| Crystal | System | Method | Remark | Core-level C 1s binding energy (from the vacuum level of the adsorbate-free surface, calibrated to one measured line) [eV] |
|---|---|---|---|---|
| α-cristobalite SiO2(101) slab terminated by 2.4 Me3SiO and 2.4 OH groups per nm² of surface | C atom (in a molecule with no bond to the surface; bonded to 3 H and C; one of 4 alike) of intact adsorbed Hf(NEtMe)4, adsorbate coverage of 0.61 per nm² | r²SCAN ΔSCF on r²SCAN+rVV10 geometries | its lab check passed, but had no case like this; one of several forms of this termination | 289.31 |
| bare β-Si3N4 (10-10) surface | C atom (bonded to 2 H, C and O) of intact adsorbed EtOH, adsorbate coverage of 0.76 per nm² | PBEsol ΔSCF on r²SCAN+rVV10 geometries | its lab check passed, but had no case like this; a bond of the surface opens; less sure, as electrons probably drifted into a level that the hole pulls down | 293.84 |
| bare monoclinic HfO2(001) | C atom (in C4H13N2Si; bonded to 3 H and N; one of 4 alike) of reacted SiH(NMe2)3 (split into C4H13N2Si (on Hf and O) and C2H6N (on Hf)), coverage 0.95 per nm² | PBEsol ΔSCF on r²SCAN+rVV10 geometries | its lab check passed, but had no case like this; the surface is metastable, as it has a lower form; other products may be lower | 291.28 |